With PBEsol ΔSCF on r2SCAN geometries, we obtain for the F_i-F_i complex in InGaZnO4 [No. 10] (Ga and Zn ordered in rows, charge 0, on the O site with 2 Ga at 1.89 to 1.90 Å and 2 Zn at 1.99 to 2.34 Å, atom: O with 1 O at 1.47 Å, 1 Ga at 1.94 Å and 1 Zn at 1.95 Å, part of the defect) (remark: such values missed their lab check; less sure, as charge may have moved towards the hole) an O 1s core-level binding energy shift relative to the average over O sites in the perfect crystal of 1.87 eV.
With r2SCAN ΔSCF, we obtain for an O atom (neighbours Zn at 1.99 Å (which has 5 O), In at 2.01 Å (4 O), In at 2.07 Å (5 O); 2.66 Å from the defect) at an O vacancy holding one H (charge +1; as H on metal; the missing O was bonded to 2 In and 1 Ga; nearest metals Ga at 1.6 Å, In at 2.1 Å, In at 2.9 Å, In at 3.1 Å and Ga at 3.2 Å) in a-In–Ga–Zn–O with cation ratio In:Ga:Zn = 4:2:3 (remark: not checked against measurements; a learned potential made the glass; without the cell's charged background, about 0.2 eV higher per unit of positive charge) an oxygen 1s core-level binding energy minus its mean value in the film without defects of -0.36 eV.
With PBEsol ΔSCF on HSE06 geometries, we obtain for an O atom (bonded to 1 H at 0.97 Å and 2 Hf at 2.12 to 2.15 Å; bonded to the added H; 0.6 Å into the monoclinic HfO2 from the interface) at an O vacancy with added 2 H (charge +2; 0.9 Å into the monoclinic HfO2 from the interface) in a stack of monoclinic HfO2(001) slab supported on non-crystalline SiO2 (remark: atoms' shifts narrowly missed their lab check; one small model of the interface) a XPS binding-energy shift of O 1s from the same atom's defect-free value of 2.84 eV, an O 1s chemical shift due to initial-state effects, relative to the same atom in the defect-free system of 2.05 eV and a core-hole screening contribution to the O 1s shift with respect to the same atom in the absence of the defect of 0.79 eV.
Calculations on an O atom (bonded to 3 Al at 1.95 to 2.02 Å and 2 Mo at 2.41 to 2.50 Å; 2.7 Å from the defect's centre; 2.2 Å into the amorphous Al2O3 from the electrode's outer plane) at an O vacancy (1.2 Å outside the electrode's outer plane) in a stack of sandwich of non-crystalline Al2O3 between molybdenum (110) slabs enriched in oxygen by 6.2 atoms per nm² with LAK ΔSCF on r2SCAN geometries (remark: atoms' shifts narrowly missed their lab check; one small model of the interface; the stack has a lower, rebuilt form) yield a XPS binding-energy shift of O 1s from the same atom's defect-free value of -0.05 eV.
Calculations on an O atom (of a hydroxyl; neighbours Ga at 1.85 Å (which has 4 O), Ga at 1.88 Å (4 O); H at 1.028 Å; 1.03 Å from the defect) at interstitial H (charge +1; as a hydroxyl; nearest metals Ga at 2.4 Å, Ga at 2.5 Å, Ga at 2.5 Å, Zn at 2.6 Å and Zn at 2.7 Å) in amorphous Ga-Zn oxide (Ga:Zn = 1:1) with HSE06 ΔSCF on r2SCAN geometries (remark: a learned potential made the glass; without the cell's charged background, about 0.2 eV higher per unit of positive charge) yield an oxygen 1s core-level binding energy minus its mean value in the film without defects of 2.05 eV.
With PBEsol ΔSCF on HSE06 geometries, we obtain for an O atom (bonded to 2 Si at 1.63 to 1.64 Å with an angle of 125°; 2.8 Å from the defect's centre; 0.6 Å into the amorphous SiO2 from the interface) at a C dangling bond (backed by three Si) with added F (charge 0; 0.2 Å into the 4H-SiC from the interface) in a stack of SiO2 on a 4H-SiC(11-20) substrate (remark: atoms' shifts narrowly missed their lab check; one small model of the interface) an O 1s CLS vs. mean BE inside defect-free a-SiO2 of -0.98 eV, an O 1s core-level shift in the initial-state approximation, relative to the average for atoms inside the amorphous SiO2 in the absence of the defect of -0.13 eV and a core-hole screening part of the oxygen 1s XPS peak shift from the mean position inside the defect-free amorphous SiO2 layer of -0.85 eV.
With HSE06 ΔSCF, we obtain for an O atom (bonded to 4 Al at 1.85 to 1.91 Å; 4.5 Å from the defect's centre; 3.5 Å into the amorphous Al2O3 from the interface) at an O vacancy (charge +2; 5.2 Å into the amorphous Al2O3 from the interface) in a stack of all-amorphous ZrO2-on-Al2O3 stack (remark: atoms' shifts narrowly missed their lab check; one small model of the interface; includes a wider rearrangement of the stack; includes this model's interface dipole) an O 1s CLS vs. mean BE inside defect-free a-ZrO2 of 2.80 eV.
With r2SCAN ΔSCF on HSE06 geometries, we obtain for an O atom (bonded to 2 Si at 1.62 to 1.69 Å with an angle of 120°; 3.3 Å from the defect's centre; 0.5 Å into the Si from the interface) at a Si dangling bond (backed by three Si, a model of the Pb1 centre) (charge +1; 1.4 Å into the Si from the interface) in a stack of SiO2 on Si(001) under 1.5% biaxial tension (remark: atoms' shifts narrowly missed their lab check; one small model of the interface) a XPS binding-energy shift of O 1s from the same atom's defect-free value of 0.39 eV.
Calculations on an O atom (in CH4GaO; bonded to H and Ga; accepting an H bond from O) of the adsorbed product of the step O-GaMe2* + H2O → O-GaMe(OH)* + CH4 (earlier: GaMe3 binds at O-H and loses Me as CH4) on α-cristobalite SiO2(101) with 4.9 single silanols per nm² (coverage 0.61 per nm²) with PBEsol ΔSCF on r2SCAN+rVV10 geometries (remark: not checked against measurements; the product may have lower forms) yield an O 1s BE shift from O with 2 bonded H neighbors in H2O vapor of -2.15 eV.
With HSE06 ΔSCF, we obtain for an O atom (bonded to 2 Si at 1.61 Å with an angle of 142°; 4.1 Å from the defect's centre; 3.6 Å into the amorphous SiO2 from the interface) at a Si dangling bond (backed by three O) (charge 0; spin moment 1 μB; 4.3 Å into the amorphous SiO2 from the interface) in a stack of Si0.75Ge0.25(110)/SiO2 heterostructure with the Si0.75Ge0.25 epitaxially strained to Si (remark: atoms' shifts narrowly missed their lab check; one small model of the interface; the mean of any spin-split line) an O 1s CLS vs. mean BE inside defect-free a-SiO2 of -0.15 eV.
With HSE06 ΔSCF on r2SCAN geometries, we obtain for Ge on In's site in bixbyite In2O3 [Ia-3] (charge +1, on the In site with 6 O at 2.18 Å, atom: O with 1 Ge at 1.95 Å and 3 In at 2.20 to 2.29 Å, 2.0 Å from the defect) (remark: such values missed their lab check) a binding-energy shift of the O 1s photoemission peak from its position in the defect-free material of 0.59 eV.
Calculations on an O atom (in C4H10AlO; bonded to C and Al, and to Al of the surface) of reacted AlMe2(OiPr) (split into C4H10AlO (on Al and O) and CH3 (on Al)) on bare (0001) surface of α-Al2O3 (at a coverage of 0.73/nm²) with r2SCAN ΔSCF on r2SCAN+rVV10 geometries (remark: not checked against measurements; other products may be lower) yield an O 1s XPS chemical shift vs. the O atom bonded to C and Al in gas-phase dimethylaluminium isopropoxide (DMAI) of 0.75 eV, an initial-state part of the O 1s shift (relative to O bonded to C and Al in gaseous AlMe2(OiPr)) of 1.68 eV and a final-state (screening) part of the O 1s shift (relative to O bonded to C and Al in gaseous AlMe2(OiPr)) of -0.93 eV.
With r2SCAN ΔSCF, we obtain for an O atom (neighbours Ga at 1.87 Å (which has 4 O), Zn at 1.88 Å (3 O), Zn at 1.91 Å (4 O); 2.86 Å from the defect) at an O vacancy (charge +2; the missing O was bonded to 2 In and 2 Zn; nearest metals In at 2.4 Å, Zn at 2.5 Å, Zn at 2.5 Å, In at 2.7 Å and Zn at 3.0 Å) in a-In–Ga–Zn–O with cation ratio In:Ga:Zn = 5:1:3 (remark: not checked against measurements; a learned potential made the glass; without the cell's charged background, about 0.2 eV higher per unit of positive charge) an oxygen 1s core-level binding energy minus its mean value in the film without defects of 0.38 eV.
With r2SCAN ΔSCF, we obtain for N on C's site next to O on C's site in C [Fd-3m] (charge -1, atom: O with 2 C at 1.37 Å, part of the defect) (remark: such values missed their lab check) an O 1s core-level binding energy shift relative to interstitial O in charge state 0 of -1.30 eV, an O 1s initial-state CLS vs. O_i (q = 0) of -0.74 eV and a final-state relaxation contribution to the O 1s BE shift (reference: O interstitial at charge 0) of -0.56 eV.
Calculations on Cu_Zr in monoclinic ZrO2 [No. 14] (charge -3, atom: O with 3 Zr at 2.05 to 2.17 Å, 3.1 Å from the defect) with HSE06 ΔSCF on r2SCAN geometries (remark: such values missed their lab check) yield an oxygen 1s core-electron binding energy minus its value at the same site in the defect-free lattice of -1.30 eV and an O 1s core-level binding energy shift relative to the average over O sites in the perfect crystal of -1.05 eV.
With RPBE ΔSCF on r2SCAN+rVV10 geometries, we obtain for an O atom (in CO; bonded to C) of the adsorbed product of the step Ru(dmbd)(CO)3 → Ru(dmbd)(CO)2* + CO* (dmbd = 2,3-dimethylbutadiene) on bare TiN(100) (coverage 0.86 per nm²) (remark: not checked against measurements; the product may have lower forms) a vacuum-referenced O 1s BE shift (WF of the adsorbate-free surface added) from O bound to C in Ru(DMBD)(CO)3 vapor of -3.47 eV.
Calculations on an O atom (neighbours In at 2.07 Å (which has 5 O), In at 2.10 Å (5 O), In at 2.24 Å (6 O), In at 2.33 Å (6 O)) in a-In–Ga–Zn–O with cation ratio In:Ga:Zn = 3:1:1 (no defects, quench #1) with HSE06 ΔSCF on r2SCAN geometries (remark: not checked against measurements; a learned potential made the glass) yield an oxygen 1s core-level binding energy minus its mean value in the film without defects of 0.07 eV.
Calculations on an O atom (neighbours Ga at 1.91 Å (which has 5 O), Zn at 1.94 Å (4 O), In at 2.07 Å (6 O)) in amorphous In-Ga-Zn oxide (In:Ga:Zn = 2:1:2) (defect-free, quenched sample 1) with HSE06 ΔSCF on r2SCAN geometries (remark: not checked against measurements; a learned potential made the glass) yield an oxygen 1s core-level binding energy minus its mean value in the film without defects of -0.23 eV.
Calculations on an O atom (in C12H27HfO3; bonded to C and Hf; accepting an H bond from N; one of 3 alike) of the adsorbed product of the step N-H* + Hf(OtBu)4 → N-Hf(OtBu)3* + tBuOH on β-Si3N4(0001) termination carrying 6.0 NH2 + 6.0 NH per nm² (at a coverage of 0.67/nm²) with r2SCAN ΔSCF on r2SCAN+rVV10 geometries (remark: not checked against measurements; the product may have lower forms) yield a core-level O 1s binding-energy shift (relative to O bonded to C and Hf in gaseous Hf(OtBu)4) of -1.33 eV, an initial-state part of the O 1s shift (relative to O bonded to C and Hf in gaseous Hf(OtBu)4) of -0.48 eV and a final-state (screening) part of the O 1s shift (relative to O bonded to C and Hf in gaseous Hf(OtBu)4) of -0.85 eV.
Calculations on an O atom (in C5H7O2; bonded to C, and to Ru of the surface; O-C 1.25 Å, O-surface Ru 2.13 Å) of the adsorbed product of the step Cu(acac)2 → Cu(acac)* + acac* on bare Ru(0001) (coverage 0.99 per nm²) with r2SCAN ΔSCF on r2SCAN+rVV10 geometries (remark: not checked against measurements; the product may have lower forms) yield a ΔBE(O 1s) vs. O bonded to 2 H in gas-phase H2O, after adding the work function Φ of the adsorbate-free surface of -3.55 eV, an initial-state O 1s binding energy shift (vs. O bound to 2 H in gaseous H2O, work function of the adsorbate-free surface added) of 1.74 eV and a core-hole screening part of ΔE_B(O 1s) relative to O coordinated by 2 H in H2O(g), with the adsorbate-free work function Φ added of -5.29 eV.
With PBEsol ΔSCF on HSE06 geometries, we obtain for an O atom (bonded to 1 In at 2.08 Å and 2 Hf at 2.08 to 2.21 Å; 1.0 Å into the amorphous HfO2 from the interface) in a stack of all-amorphous HfO2-on-InGaZn4O7 stack (remark: atoms' shifts narrowly missed their lab check; one small model of the interface; includes this model's interface dipole) an O 1s chemical shift from the average binding energy in the bulk-like region of the amorphous InGaZn4O7 of -0.73 eV, an initial-state contribution to the O 1s core-level shift relative to the mean line inside the amorphous InGaZn4O7 of -0.90 eV and a final-state contribution to the O 1s core-level shift relative to the mean line inside the amorphous InGaZn4O7 of 0.17 eV.
Calculations on an O atom (bonded to 2 Ga at 1.85 to 1.89 Å and 1 Zn at 2.07 Å; 1.0 Å into the amorphous InGa3Zn2O8 from the interface) in a stack of all-amorphous Al2O3-on-InGa3Zn2O8 stack with HSE06 ΔSCF (remark: atoms' shifts narrowly missed their lab check; one small model of the interface) yield an O 1s chemical shift from the average binding energy in the bulk-like region of the amorphous InGa3Zn2O8 of -0.22 eV.
Calculations on As_Ga in beta-Ga2O3 [No. 12] (charge 0, on the Ga site with 6 O at 1.94 to 2.07 Å, atom: O with 2 Ga at 1.86 to 2.04 Å and 1 As at 1.91 Å, 1.9 Å from the defect) with HSE06 ΔSCF on r2SCAN geometries (remark: such values missed their lab check) yield an oxygen 1s core-electron binding energy minus its value at the same site in the defect-free lattice of 0.32 eV and an O 1s core-level binding energy shift relative to the average over O sites in the perfect crystal of 0.09 eV.
With r2SCAN ΔSCF on r2SCAN+rVV10 geometries, we obtain for an O atom (bonded to H, and to Si of the surface) of intact adsorbed OH on clean NiSi(010) (Pnma setting, b the shortest axis) (at a coverage of 0.89/nm²) (remark: not checked against measurements; the thin slab distorts; the surface is metastable, as it has a lower form) a ΔBE(O 1s) vs. O bonded to 2 H in gas-phase H2O, after adding the work function Φ of the adsorbate-free surface of -3.70 eV, an initial-state O 1s binding energy shift (vs. O bound to 2 H in gaseous H2O, work function of the adsorbate-free surface added) of 0.47 eV and a core-hole screening part of ΔE_B(O 1s) relative to O coordinated by 2 H in H2O(g), with the adsorbate-free work function Φ added of -4.17 eV.
Calculations on an O atom (neighbours Ga at 1.86 Å (which has 4 O), Zn at 1.97 Å (4 O), In at 2.14 Å (5 O); 2.59 Å from the defect) at an O vacancy holding two H (charge 0; as two H on metals; the missing O was bonded to 1 In, 1 Ga and 2 Zn; nearest metals Zn at 1.7 Å, Ga at 1.9 Å, Zn at 2.3 Å, In at 2.4 Å and Zn at 3.5 Å) in amorphous In-Ga-Zn oxide (In:Ga:Zn = 1:3:2) with LAK ΔSCF on r2SCAN geometries (remark: not checked against measurements; a learned potential made the glass) yield an oxygen 1s core-level binding energy minus its mean value in the film without defects of -0.07 eV.
With r2SCAN ΔSCF on HSE06 geometries, we obtain for an O atom (bonded to 3 Zr at 2.08 to 2.11 Å; 4.3 Å into the amorphous ZrO2 from the interface) in a stack of all-amorphous ZrO2-on-SiO2 stack (remark: atoms' shifts narrowly missed their lab check; one small model of the interface) an O 1s chemical shift from the average binding energy in the bulk-like region of the amorphous ZrO2 of -0.38 eV.
Calculations on H_i in cubic Sc2O3 (charge +1, atom: O with 1 H at 1.00 Å, 4 Sc at 2.20 to 2.43 Å and 1 O at 2.56 Å, 1.0 Å from the defect) with r2SCAN ΔSCF (remark: such values missed their lab check) yield a binding-energy shift of the O 1s photoemission peak from its position in the defect-free material of 2.38 eV, an O 1s initial-state CLS vs. defect-free bulk of 1.71 eV and a final-state term of the O 1s CLS (referenced to the defect-free bulk) of 0.67 eV.
With r2SCAN ΔSCF, we obtain for an O atom (neighbours Zn at 1.89 Å (which has 4 O), Zn at 1.91 Å (4 O), Zn at 2.07 Å (3 O), In at 2.21 Å (7 O); 2.88 Å from the defect) at an O vacancy (charge 0; the missing O was bonded to 1 In and 3 Zn; nearest metals In at 1.5 Å, Zn at 1.5 Å, Zn at 2.4 Å, Zn at 2.9 Å and In at 3.5 Å) in a-In–Ga–Zn–O with cation ratio In:Ga:Zn = 5:1:6 (remark: not checked against measurements; a learned potential made the glass; it may ionize in a larger cell) an oxygen 1s core-level binding energy minus its mean value in the film without defects of 0.05 eV.
Calculations on an O atom (bonded to 4 Al at 1.85 to 1.98 Å; 4.0 Å from the defect's centre; 1.1 Å into the amorphous Al2O3 from the interface) at an O vacancy (charge +2; 5.1 Å into the amorphous Al2O3 from the interface) in a stack of amorphous Al2O3 on amorphous InGaZnO4 with PBEsol ΔSCF on HSE06 geometries (remark: atoms' shifts narrowly missed their lab check; one small model of the interface; includes a wider rearrangement of the stack; not converged with the cell's size) yield a XPS binding-energy shift of O 1s from the same atom's defect-free value of 1.50 eV and an O 1s chemical shift due to initial-state effects, relative to the same atom in the defect-free system of 1.43 eV.
Calculations on an O atom (bonded to 2 Si at 1.62 to 1.63 Å with an angle of 124°; 1.7 Å into the amorphous SiO2 from the SiO2/Al2O3 interface nearest the channel's upper face) in a stack of Al2O3 on Si(001) with an interfacial SiO2 layer with r2SCAN ΔSCF on HSE06 geometries (remark: atoms' shifts narrowly missed their lab check; one small model of the interface) yield an O 1s binding energy shift with respect to the average peak position within the amorphous SiO2 on the upper surface of the channel of -0.17 eV.
Calculations on an O atom (bonded to 3 Ti at 2.10 to 2.40 Å and 2 Zr at 2.17 to 2.32 Å; 2.9 Å from the defect's centre; 1.5 Å outside the electrode's outer plane that the polarization points away from) at F on O's site (1.3 Å outside the electrode's outer plane that the polarization points away from) in a stack of orthorhombic Hf0.5Zr0.5O2 between TiN(111) electrodes with 5.6 more O per nm² with LAK ΔSCF on r2SCAN geometries (remark: atoms' shifts narrowly missed their lab check; one small model of the interface; the oxide has a head-to-head domain wall; the shift's zero is unsure by a few tenths of an eV) yield a core-level O 1s binding-energy shift (relative to the mean line 3 to 5.5 Å from the metal in the orthorhombic Hf0.5Zr0.5O2 without the defect) of -0.32 eV.